Task: estimate the LAK on r²SCAN geometries result for an O atom (bonded to 2 Ga and 1 Zn at 1.85 to 1.96 Å) in gallium zinc oxide (amorphous, 1 Ga per 1 Zn) (quenched, defect-free, sample ID 2) (remark: such values missed their lab check; a learned potential made the glass).
Answer: C_Q(¹⁷O) 4.34 MHz

Task: estimate the DFT (r2SCAN) result for an O atom (bonded to 2 Ga and 1 Zn; to 3 Ga without the defect; 2.55 Å from the defect) at an O vacancy (charge +2; the missing O was bonded to 1 In and 2 Ga; nearest metals Ga at 1.7 Å, Ga at 2.1 Å, In at 2.8 Å, Zn at 3.0 Å and Ga at 3.4 Å) in amorphous multicomponent oxide with In, Ga and Zn cations in a mole ratio of 1:4:1 (remark: such values missed their lab check; a learned potential made the glass).
Answer: C_Q(¹⁷O) 4.40 MHz and asymmetry parameter of the nuclear quadrupole interaction 0.46

Task: estimate the DFT (PBEsol) result for a single Mo adatom on Mo(110) with 3% in-plane biaxial tension (remark: not checked against measurements).
Answer: activation energy for adatom hopping along the easiest direction 0.614 eV

Q: What does B2GP-PLYP-D3(BJ)//ωB97X-D3(BJ) give for gaseous Cr(CO)6 (name: hexacarbonylchromium)?
A: The VIE is 9.35 eV.

Q: What does HSE06 on r²SCAN geometries give for an O atom (bonded to 2 In, 1 Ga and 1 Zn; 3.53 Å from the defect) at an O vacancy (charge +2; the missing O was bonded to 2 In and 2 Zn; nearest metals In at 2.0 Å, Zn at 2.5 Å, In at 2.6 Å, Zn at 3.1 Å and Zn at 3.3 Å) in amorphous InGaZnO4 of low density (5.53 g/cm³) (remark: such values missed their lab check; a learned potential made the glass; includes a lasting rearrangement of the glass)?
A: The C_Q(¹⁷O) is -1.62 MHz.

Q: What does r²SCAN+rVV10 give for H2O on OH/H-terminated Si(100)-(2×1), one of each per dimer, with the OH groups all on one side of the dimer row (0.85 intact molecules per nm²) (remark: not checked against measurements)?
A: The E_slab+ads − E_slab − E_ads,free is -0.70 eV.

Q: What does ωB97M-V//r²SCAN+rVV10 give for O2 on hydroxylated monoclinic HfO2(-111) with 2.3 terminal and 2.3 bridging OH per nm² (0.76 intact molecules per nm²) (remark: not checked against measurements)?
A: The E_slab+ads − E_slab − E_ads,free is -0.28 eV.

Q: What does transition-state theory on ωB97M-V//r²SCAN+rVV10 give for the reaction C5H13O2Si* + H* → C3H8 + C2H6O2Si* at a full inhibitor layer of trimethoxy(propyl)silane (bound by Si(nPr)(OMe)3 + H* → SiC5H13O2* + CH4O; 2.8 per nm²) on amorphous SiO2 film surface with an areal OH density of 4.1/nm² (lateral cell area: 1.45 nm²) (remark: r2SCAN+rVV10 missed its lab check on layers' densities and losses; a higher saddle may lie on the way; one patch of a glass that a learned potential made; the loss may only thin the layer; the slab has a lower form)?
A: The log10(r_net / s⁻¹) per site at 150 °C, competing reactions neglected is -19.4, the log10(r_net / s⁻¹) per site at 250 °C, competing reactions neglected is -13.3, the log10(r_net / s⁻¹) per site at 350 °C, competing reactions neglected is -9.1 and the log10(r_net / s⁻¹) per site at 450 °C, competing reactions neglected is -6.1.